Computed values

When the (100) surface of monoclinic F$_4$MgSr in P2$_1$ is calculated with r2SCAN, the γ$_{surf}$ is 0.5 J/m².